DFT results

urea phase IV (CH4N2O) (external pressure of 2 GPa) was studied in HISS, where its effective mass of electrons equals 1.67 m0. Within HLE17, PbHg3SeTe3 (space group Pmm2) is found to have an effective mass of electrons of 0.40 m0. Within GLLB-SC, PdSiS (space group Pca2_1) is found to have an effective mass of electrons of 0.18 m0. GaIn6P7 (space group R3) was studied in PBEsol, where its effective mass of electrons equals 0.05 m0.